With r²SCAN+rVV10, we obtain for the reaction O-H* + Mo(PhEt)2 → O-Mo(PhEt)(PhEt·H)* (Mo(PhEt)2 = bis(ethylbenzene)molybdenum) at a full inhibitor layer of acetic acid (bound by AcOH + OH* → C2H3O2* + H2O; 5.4 per nm²) on amorphous Al2O3 with 7.2 OH per nm² (1.11 nm² cell) (remark: an unconfirmed saddle; one patch of a glass that a learned potential made; the reference layer relaxed to a lower form; the slab has a lower form) a net Bader charge of the reacting O atom at the TS of -1.44 e, a net Bader charge of the reacting H atom at the TS of 0.37 e, a net Bader charge of the reacting Mo atom at the TS of 1.42 e and a net Bader charge of the reacting C atom at the TS of -0.15 e.

Calculations on an O atom (bonded to 3 In and 1 Zn; 3.65 Å from the defect) at interstitial H (charge +1; as a hydroxyl; nearest metals In at 2.6 Å, In at 2.7 Å, Zn at 2.9 Å, In at 2.9 Å and In at 3.1 Å) in a-InGaZnO (In:Ga:Zn = 3:1:1) with LAK on r²SCAN geometries (remark: such values missed their lab check; a learned potential made the glass) yield a ¹⁷O NMR quadrupolar coupling parameter C_Q of -2.71 MHz.

Calculations on gaseous ZrO(OH) (name: hydroxooxozirconium) with CCSD(T)//ωB97X-D3(BJ) (remark: not checked against measurements) yield a first vertical ionization energy of 6.72 eV, an adiabatic ionization potential of 6.69 eV, a vertical electron affinity EA_v of 1.36 eV, an adiabatic electron affinity (EA_a) of 1.45 eV and an anion vertical electron detachment energy (VEDE) of 1.46 eV.

With transition-state theory on ωB97M-V//r²SCAN+rVV10, we obtain for the reaction Si-H* + GeH4 → Si-GeH3* + H2 on Si(100)-2×1:H, with a single H on every dimer atom (lateral cell area 1.18 nm², under 10 Pa of gas) (remark: r2SCAN+rVV10 missed its lab check on sticking probabilities; a lower path may exist; with estimated vibrations) a log10 of the first-order rate constant for reaction of the adsorbed species, in s⁻¹, at 250 °C of -14.0.

With DD-r²SCAN, we obtain for an O vacancy in α-quartz GeO₂ (charge-state-specific ground-state geometry) (remark: not checked against measurements) a defect relaxation volume for q = 0 of -9.5 Å^3, a dE_f/dε for biaxial strain in the (001) plane, tension positive, q = 0 of 24 meV/%, a dE_f/dε for uniaxial stress ∥ [100] (ε > 0 in tension, q = 0, min. over orientations) of 2 meV/% and a maximum ∂E_form/∂ε over orientations, uniaxial tension along [100] with lateral relaxation, charge state 0 of 18 meV/%.

Calculations on titanium-doped Hf₀.₅Zr₀.₅O₂, orthorhombic, space group Pbcn (No. 60), 6.25% cation-site doping (εxx = εyy = 0% referred to the polar phase's (001) plane, this phase's own lowest-energy orientation, one SQS realization, Hf₁₅Zr₁₅Ti₂O₆₄) with r²SCAN+rVV10 yield an average Bader charge of Ti of 2.38 e, an average Bader charge of Hf of 2.74 e, an average Bader charge of Zr of 2.71 e and an average Bader charge of O of -1.35 e.

Calculations on layered hexagonal (held flat) AlN with compensating vacancies on 4.17% of the cation sites and compensating vacancies on 4.17% of the N sites (fully relaxed Al₄₆N₄₆ supercell) with PBEsol (remark: not checked against measurements) yield a ΔE vs. wurtzite (B4) of 111.7 meV per formula unit.

Calculations on the aqueous silicon nitride etch step in which water breaks the Si-N bond of the model cluster SiF₃-N(SiH₃)₂ with the help of F⁻ (associative attack at 1 molar etchant, with 3 more water molecules included explicitly) with ωB97M-V/SMD//B3LYP-D4 (remark: this method missed its lab check; no saddle was found, so a constrained structure stands in for it) yield an electronic energy of the first transition state (Si-F bond formation) relative to the separated reactants of -29.8 kJ/mol.